According to r²SCAN, In4AlP3As2 (space group I-4m2) has a volume per atom of 25.6 Å³ per atom.
According to MACE-MPA-0 (machine-learned potential), In2GaTe3 (space group I4/mmm) has a volume per atom of 29.4 Å³ per atom.
According to PBEsol, Zr$_{2}$Co$_{2}$Al (space group #71) has a density of states within about 0.2 eV of the Fermi energy of 0.948 states/eV per atom.
At the r²SCAN level, a (100) film of V$_{5}$Mo$_{2}$ (≈9-Å-thick layer, film plane {332} in the underlying cubic frame, outermost V exchanged for Nb) shows a WF of 3.50 eV.
According to optB86b-vdW, RuPtNi$_{2}$Al$_{2}$ (space group #99) has a calculated electronic band gap of 0.00 eV.
At the r2SCAN+D3(BJ)-ATM level, a sheet of ThOI2 (space group R3m) (1 layer) shows a calculated electronic band gap of 2.01 eV.
According to r2SCAN-L, a neutral Al-on-Sc antisite (8-fold site) in Sc3Cu2Al (space group P4/mmm) (24-atom cell, from the pure elements) (remark: doubtful: it includes the strain energy of another functional's geometry) has an E$_{form}$ of 0.15 eV.
According to SOGGA, Sr2CaAg3 (space group P-3m1) (remark: doubtful: it includes the strain energy of another functional's geometry) has a heat of formation of -0.17 eV atom⁻¹.